Simulation summary

formula, system, method, remark, result
amorphous In-Zn oxide (In:Zn = 5:1), "O atom (bonded to 3 In and 1 Zn; 3.33 Å from the defect) at an O vacancy (charge +2; the missing O was bonded to 3 In; nearest metals In at 2.5 Å, In at 2.6 Å, In at 2.6 Å, In at 3.4 Å and In at 3.4 Å)", r2SCAN meta-GGA, "not checked against measurements; a learned potential made the glass; without the cell's charged background, about 0.2 eV higher per unit of positive charge; with the core hole its sign may differ", initial-state O 1s binding-energy shift (relative to its element's mean in the defect-free film) 0.28 eV; initial-state O 1s binding-energy shift (relative to the same atom without the defect) 0.14 eV
amorphous In-Ga-Zn oxide (In:Ga:Zn = 1:3:2), "O atom (bonded to 1 In, 1 Ga and 2 Zn; 3.81 Å from the defect) at an O vacancy (charge 0; the missing O was bonded to 1 Ga and 3 Zn; nearest metals Zn at 1.2 Å, Ga at 1.4 Å, Zn at 3.0 Å, Zn at 3.2 Å and Ga at 3.2 Å)", r2SCAN meta-GGA, not checked against measurements; a learned potential made the glass; includes a lasting rearrangement of the glass; with the core hole its sign may differ, initial-state O 1s binding-energy shift (relative to its element's mean in the defect-free film) 0.40 eV; initial-state O 1s binding-energy shift (relative to the same atom without the defect) 0.35 eV
a-InGaZnO (In:Ga:Zn = 2:1:3), "O atom (bonded to 1 In and 2 Zn; 3.66 Å from the defect) at interstitial H (charge +1; as a hydroxyl; nearest metals Zn at 2.6 Å, Ga at 2.8 Å, In at 2.8 Å, In at 2.8 Å and Ga at 2.9 Å)", r2SCAN meta-GGA, "not checked against measurements; a learned potential made the glass; includes a lasting rearrangement of the glass; without the cell's charged background, about 0.2 eV higher per unit of positive charge; with the core hole its sign may differ", initial-state O 1s binding-energy shift (relative to its element's mean in the defect-free film) -0.67 eV; initial-state O 1s binding-energy shift (relative to the same atom without the defect) -0.10 eV
amorphous indium gallium oxide with an atomic In:Ga ratio of 3:1, "O atom (bonded to 4 In; 3.94 Å from the defect) at interstitial H (charge -1; as H on metal; nearest metals In at 1.7 Å, In at 2.0 Å, In at 3.0 Å, In at 3.3 Å and In at 3.4 Å)", r2SCAN meta-GGA, "not checked against measurements; a learned potential made the glass; usually not the lowest form at this charge; without the cell's charged background, about 0.2 eV higher per unit of positive charge; with the core hole its sign may differ", initial-state O 1s binding-energy shift (relative to its element's mean in the defect-free film) -0.49 eV; initial-state O 1s binding-energy shift (relative to the same atom without the defect) 0.05 eV
a-InGaZnO (In:Ga:Zn = 1:1:4), "O atom (bonded to 1 In, 1 Ga and 1 Zn; 3.18 Å from the defect) at an O vacancy (charge 0; the missing O was bonded to 4 Zn; nearest metals Zn at 1.6 Å, Zn at 1.7 Å, Zn at 1.8 Å, Zn at 1.8 Å and Ga at 3.5 Å)", r2SCAN meta-GGA, not checked against measurements; a learned potential made the glass; with the core hole its sign may differ, initial-state O 1s binding-energy shift (relative to its element's mean in the defect-free film) -0.06 eV; initial-state O 1s binding-energy shift (relative to the same atom without the defect) 0.06 eV
amorphous In-Zn oxide (In:Zn = 2:1), "O atom (bonded to 3 In and 1 Zn; 2.75 Å from the defect) at an O vacancy with one H 3.8 Å away (charge -1; as H on metal; the missing O was bonded to 3 In and 1 Zn; the metals nearest to the vacant site are Zn at 1.8 Å, In at 1.8 Å, In at 2.2 Å, Zn at 2.9 Å and In at 3.2 Å)", r2SCAN meta-GGA, "not checked against measurements; a learned potential made the glass; it may ionize in a larger cell; metals trap two of the electrons, and in HSE06 such forms are almost never as stable as charge +1; without the cell's charged background, about 0.2 eV higher per unit of positive charge; with the core hole its sign may differ", initial-state O 1s binding-energy shift (relative to its element's mean in the defect-free film) 0.00 eV; initial-state O 1s binding-energy shift (relative to the same atom without the defect) 0.06 eV
amorphous indium gallium oxide with an atomic In:Ga ratio of 1:5, "O atom (bonded to 2 In and 1 Ga; 2.54 Å from the defect) at an O vacancy (charge +2; the missing O was bonded to 1 In and 2 Ga; nearest metals Ga at 1.7 Å, Ga at 2.3 Å, In at 2.5 Å, Ga at 3.0 Å and Ga at 3.2 Å)", r2SCAN meta-GGA, "not checked against measurements; a learned potential made the glass; without the cell's charged background, about 0.2 eV higher per unit of positive charge; with the core hole its sign may differ", initial-state O 1s binding-energy shift (relative to its element's mean in the defect-free film) 0.04 eV; initial-state O 1s binding-energy shift (relative to the same atom without the defect) 0.34 eV
amorphous Ga-Zn oxide (Ga:Zn = 2:1), "O atom (bonded to 2 Ga and 2 Zn; 3.72 Å from the defect) at an O vacancy with one H 3.5 Å away (charge -1; as H on metal; the missing O was bonded to 2 Ga and 1 Zn; the metals nearest to the vacant site are Ga at 1.3 Å, Ga at 1.8 Å, Zn at 2.1 Å, Ga at 3.2 Å and Ga at 3.5 Å)", r2SCAN meta-GGA, "not checked against measurements; a learned potential made the glass; metals trap two of the electrons; without the cell's charged background, about 0.2 eV higher per unit of positive charge; with the core hole its sign may differ", initial-state O 1s binding-energy shift (relative to its element's mean in the defect-free film) 0.23 eV; initial-state O 1s binding-energy shift (relative to the same atom without the defect) -0.11 eV
amorphous gallium zinc oxide with an atomic Ga:Zn ratio of 1:5, "O atom (bonded to 4 Zn; to 5 Zn without the defect; 3.37 Å from the defect) at interstitial H (charge +1; as a hydroxyl; nearest metals Ga at 2.4 Å, Zn at 2.4 Å, Zn at 2.5 Å, Ga at 2.6 Å and Zn at 2.7 Å)", r2SCAN meta-GGA, "not checked against measurements; a learned potential made the glass; without the cell's charged background, about 0.2 eV higher per unit of positive charge; with the core hole its sign may differ", initial-state O 1s binding-energy shift (relative to its element's mean in the defect-free film) -0.07 eV; initial-state O 1s binding-energy shift (relative to the same atom without the defect) -0.09 eV
amorphous indium zinc oxide with an atomic In:Zn ratio of 1:3, "O atom (bonded to 1 In and 3 Zn; 2.91 Å from the defect) at an O vacancy with one H 3.4 Å away (charge -1; as H on metal; the missing O was bonded to 3 In and 1 Zn; the metals nearest to the vacant site are In at 1.7 Å, Zn at 2.0 Å, Zn at 2.2 Å, Zn at 2.7 Å and Zn at 3.0 Å)", r2SCAN meta-GGA, "not checked against measurements; a learned potential made the glass; it may ionize in a larger cell; metals trap two of the electrons, and in HSE06 such forms are almost never as stable as charge +1; without the cell's charged background, about 0.2 eV higher per unit of positive charge; with the core hole its sign may differ", initial-state O 1s binding-energy shift (relative to its element's mean in the defect-free film) -0.51 eV; initial-state O 1s binding-energy shift (relative to the same atom without the defect) -0.15 eV
amorphous indium gallium oxide with an atomic In:Ga ratio of 1:2, "O atom (neighbours Ga at 1.81 Å (which has 4 O), Ga at 1.90 Å (5 O), In at 2.08 Å (5 O)), defect-free, melt-quenched sample 8", r2SCAN meta-GGA, not checked against measurements; a learned potential made the glass, initial-state O 1s binding-energy shift (relative to its element's mean in the defect-free film) -0.23 eV
a-InGaZnO (In:Ga:Zn = 3:2:1), "O atom (bonded to 2 In and 1 Ga; 3.47 Å from the defect) at an O vacancy (charge 0; the missing O was bonded to 3 In; nearest metals In at 1.9 Å, In at 1.9 Å, In at 2.5 Å, In at 3.0 Å and Ga at 3.4 Å)", r2SCAN meta-GGA, not checked against measurements; a learned potential made the glass; with the core hole its sign may differ, initial-state O 1s binding-energy shift (relative to its element's mean in the defect-free film) -0.33 eV; initial-state O 1s binding-energy shift (relative to the same atom without the defect) -0.16 eV
amorphous gallium zinc oxide with an atomic Ga:Zn ratio of 1:2, "O atom (bonded to 4 Zn; 3.39 Å from the defect) at an O vacancy (charge 0; the missing O was bonded to 1 Ga and 2 Zn; nearest metals Zn at 1.6 Å, Zn at 1.6 Å, Ga at 1.6 Å, Zn at 3.3 Å and Zn at 3.4 Å)", r2SCAN meta-GGA, not checked against measurements; a learned potential made the glass; with the core hole its sign may differ, initial-state O 1s binding-energy shift (relative to its element's mean in the defect-free film) -0.17 eV; initial-state O 1s binding-energy shift (relative to the same atom without the defect) -0.14 eV
a-InGaZnO (In:Ga:Zn = 10:1:1), "O atom (bonded to 3 In; 2.57 Å from the defect) at an O vacancy holding one H (charge +1; as H on metal; the missing O was bonded to 3 In and 1 Zn; nearest metals In at 2.2 Å, In at 2.3 Å, Zn at 2.7 Å, In at 2.7 Å and Zn at 3.6 Å)", r2SCAN meta-GGA, "not checked against measurements; a learned potential made the glass; without the cell's charged background, about 0.2 eV higher per unit of positive charge; with the core hole its sign may differ", initial-state O 1s binding-energy shift (relative to its element's mean in the defect-free film) 0.11 eV; initial-state O 1s binding-energy shift (relative to the same atom without the defect) 0.37 eV
amorphous In-Ga-Zn oxide (In:Ga:Zn = 2:3:1), "O atom (bonded to 3 Ga and 1 Zn; to 1 In and 3 Ga without the defect; 3.01 Å from the defect) at interstitial H (charge -1; as a hydroxyl; nearest metals Ga at 2.3 Å, Ga at 2.4 Å, In at 2.7 Å, In at 2.8 Å and In at 3.0 Å)", r2SCAN meta-GGA, "not checked against measurements; a learned potential made the glass; metals trap two of the electrons, and in HSE06 such forms are almost never as stable as charge +1; includes a lasting rearrangement of the glass; without the cell's charged background, about 0.2 eV higher per unit of positive charge; with the core hole its sign may differ", initial-state O 1s binding-energy shift (relative to its element's mean in the defect-free film) -0.31 eV; initial-state O 1s binding-energy shift (relative to the same atom without the defect) -0.20 eV
a-InGaZnO (In:Ga:Zn = 1:3:6), "O atom (bonded to 2 Ga and 1 Zn; 2.75 Å from the defect) at interstitial H (charge -1; as a hydroxyl; nearest metals Zn at 2.3 Å, Zn at 2.4 Å, Ga at 2.6 Å, Zn at 2.6 Å and In at 3.0 Å)", r2SCAN meta-GGA, "not checked against measurements; a learned potential made the glass; metals trap two of the electrons, and in HSE06 such forms are almost never as stable as charge +1; includes a lasting rearrangement of the glass; without the cell's charged background, about 0.2 eV higher per unit of positive charge; with the core hole its sign may differ", initial-state O 1s binding-energy shift (relative to its element's mean in the defect-free film) -0.10 eV; initial-state O 1s binding-energy shift (relative to the same atom without the defect) -0.02 eV
a-InGaZnO (In:Ga:Zn = 4:1:1), "O atom (bonded to 2 In and 1 Ga; 3.11 Å from the defect) (the higher in shift of 2 such) at an O vacancy (charge +2; the missing O was bonded to 3 In; nearest metals In at 2.3 Å, In at 2.5 Å, In at 2.8 Å, In at 3.0 Å and In at 3.1 Å)", r2SCAN meta-GGA, "not checked against measurements; a learned potential made the glass; without the cell's charged background, about 0.2 eV higher per unit of positive charge; with the core hole its sign may differ", initial-state O 1s binding-energy shift (relative to its element's mean in the defect-free film) 0.43 eV; initial-state O 1s binding-energy shift (relative to the same atom without the defect) 0.35 eV
amorphous In-Ga oxide (In:Ga = 1:1), "O atom (bonded to 3 Ga; 3.14 Å from the defect) at an O vacancy holding two H (charge 0; as two H on metals; the missing O was bonded to 3 Ga; nearest metals Ga at 1.6 Å, Ga at 2.1 Å, Ga at 2.4 Å, In at 3.3 Å and Ga at 3.4 Å)", r2SCAN meta-GGA, not checked against measurements; a learned potential made the glass; includes a lasting rearrangement of the glass; with the core hole its sign may differ, initial-state O 1s binding-energy shift (relative to its element's mean in the defect-free film) -0.01 eV; initial-state O 1s binding-energy shift (relative to the same atom without the defect) 0.23 eV
amorphous indium gallium oxide with an atomic In:Ga ratio of 2:1, "O atom (bonded to 2 In and 1 Ga; 3.30 Å from the defect) at interstitial H (charge +1; as a hydroxyl; nearest metals Ga at 2.4 Å, In at 2.6 Å, Ga at 2.8 Å, Ga at 2.9 Å and In at 3.0 Å)", r2SCAN meta-GGA, "not checked against measurements; a learned potential made the glass; without the cell's charged background, about 0.2 eV higher per unit of positive charge; with the core hole its sign may differ", initial-state O 1s binding-energy shift (relative to its element's mean in the defect-free film) 0.09 eV; initial-state O 1s binding-energy shift (relative to the same atom without the defect) 0.36 eV
a-InGaZnO4 (cooling rate 3 K/ps), "O atom (bonded to 1 In and 3 Zn; 3.88 Å from the defect) at interstitial H (charge -1; as H on metal; nearest metals Ga at 1.8 Å, In at 1.9 Å, Ga at 2.6 Å, In at 2.8 Å and Zn at 3.5 Å)", r2SCAN meta-GGA, "not checked against measurements; a learned potential made the glass; usually not the lowest form at this charge; includes a lasting rearrangement of the glass; without the cell's charged background, about 0.2 eV higher per unit of positive charge; with the core hole its sign may differ", initial-state O 1s binding-energy shift (relative to its element's mean in the defect-free film) -0.10 eV; initial-state O 1s binding-energy shift (relative to the same atom without the defect) -0.03 eV
amorphous gallium zinc oxide with an atomic Ga:Zn ratio of 1:1, "O atom (bonded to 1 Ga and 2 Zn; to 1 Ga and 3 Zn without the defect; 2.84 Å from the defect) at an O vacancy holding two H (charge +2; as one H on metal and a hydroxyl; the missing O was bonded to 2 Ga and 1 Zn; nearest metals Ga at 1.8 Å, Zn at 2.2 Å, Ga at 2.9 Å, Zn at 3.1 Å and Ga at 3.2 Å)", r2SCAN meta-GGA, "not checked against measurements; a learned potential made the glass; without the cell's charged background, about 0.2 eV higher per unit of positive charge; with the core hole its sign may differ", initial-state O 1s binding-energy shift (relative to its element's mean in the defect-free film) -0.33 eV; initial-state O 1s binding-energy shift (relative to the same atom without the defect) -0.05 eV
amorphous In-Zn oxide (In:Zn = 1:1), "O atom (bonded to 2 In and 2 Zn; 3.54 Å from the defect) at an O vacancy (charge 0; the missing O was bonded to 1 In and 2 Zn; nearest metals Zn at 1.4 Å, Zn at 1.7 Å, In at 1.9 Å, Zn at 3.4 Å and Zn at 3.5 Å)", r2SCAN meta-GGA, not checked against measurements; a learned potential made the glass; with the core hole its sign may differ, initial-state O 1s binding-energy shift (relative to its element's mean in the defect-free film) -0.01 eV; initial-state O 1s binding-energy shift (relative to the same atom without the defect) -0.07 eV
amorphous indium zinc oxide with an atomic In:Zn ratio of 1:2, "O atom (of a hydroxyl; neighbours Zn at 1.92 Å (which has 4 O), In at 2.14 Å (4 O); H at 0.984 Å; 0.98 Å from the defect) at interstitial H (charge -1; as a hydroxyl; nearest metals Zn at 2.4 Å, Zn at 2.4 Å, In at 2.6 Å, In at 2.7 Å and Zn at 2.7 Å)", r2SCAN meta-GGA, "not checked against measurements; a learned potential made the glass; it may ionize in a larger cell; metals trap two of the electrons, and in HSE06 such forms are almost never as stable as charge +1; includes a lasting rearrangement of the glass; without the cell's charged background, about 0.2 eV higher per unit of positive charge; with the core hole its sign may differ", initial-state O 1s binding-energy shift (relative to its element's mean in the defect-free film) 0.64 eV; initial-state O 1s binding-energy shift (relative to the same atom without the defect) 0.27 eV
amorphous gallium zinc oxide with an atomic Ga:Zn ratio of 5:1, "O atom (bonded to 2 Ga and 1 Zn; 2.88 Å from the defect) (the higher in shift of 2 such) at an O vacancy with one H 4.0 Å away (charge +1; as H on metal; the missing O was bonded to 3 Ga; the metals nearest to the vacant site are Ga at 1.7 Å, Ga at 2.1 Å, Ga at 2.4 Å, Ga at 3.0 Å and Ga at 3.4 Å)", r2SCAN meta-GGA, "not checked against measurements; a learned potential made the glass; includes a lasting rearrangement of the glass; without the cell's charged background, about 0.2 eV higher per unit of positive charge; with the core hole its sign may differ", initial-state O 1s binding-energy shift (relative to its element's mean in the defect-free film) 0.59 eV; initial-state O 1s binding-energy shift (relative to the same atom without the defect) 0.04 eV